Simulation summary

We ran DFT-r2SCAN on Sc2NiPt3Si4 (space group P-4m2, tetragonal) and found that its absolute value of the nuclear quadrupole coupling constant of nickel is 14.0 MHz and its highest pure quadrupole resonance frequency of nickel is 7.02 MHz.
When NiPdO3 (space group C2/c, monoclinic) is calculated with DFT-HSE06, the largest sphere-integrated Ni moment magnitude is 1.61 μB.
We ran DFT-r2SCAN on Ho2Ti3Si4 (space group P4_12_12, tetragonal) and found that its total magnetization excluding 4f moments is 1.3 μB per formula unit, its magnetization excluding 4f moments is 0.095 T and its percentage spin polarisation at E_F without 4f moments is -5.
We ran r2SCAN+rVV10 on Sr4As2Se (space group Fd-3m, cubic) and found that its volume is 38.5 Å3/atom.
When sodium tetratitanate (space group C2/m, monoclinic) is calculated with DFT-r2SCAN, the n-type DOS effective mass is 5.8 m_e, the CB effective density of states at room temperature is 3.5e+20 cm⁻³, the energy of the next conduction band above the lowest one is 0.11 eV, the effective mass of a hole (m*_h) is 29 m_e, the m_dh* is 23 m_e and the effective DOS N_v (T = 300 K) is 2.9e+21 cm⁻³.
We ran r2SCAN+rVV10 on C10H10O3 (space group P-1) and found that its enthalpy of formation is -0.28 eV/atom.
We ran r2SCAN+rVV10 on Ba6Si2I3Br (space group C2/m) and found that its N(E_F) is 0.15 per eV per atom.
When LaCu8Al4 (space group I4/mmm, tetragonal) is calculated with DFT-r2SCAN, the EFG V_zz (La) is 5.27 ×10²¹ V/m², the EFG asymmetry (La) is 0.00, the absolute value of the nuclear quadrupole coupling constant of lanthanum is 26.2 MHz, the highest pure quadrupole resonance frequency of lanthanum is 5.62 MHz, the EFG V_zz (Al) is 0.83 ×10²¹ V/m² and the EFG asymmetry (Al) is 0.79.